zinc selenide (ZnSe), nitrogen incorporated on the selenium sublattice neighboring the zinc vacancy, charge state -2, C_3v symmetry by RPBE at r²SCAN's lattice => mean bond length d_N–Zn from the defect N to its 3 nearest Zn atoms (64-atom host supercell, 1×1×1 k-mesh) 1.958 Å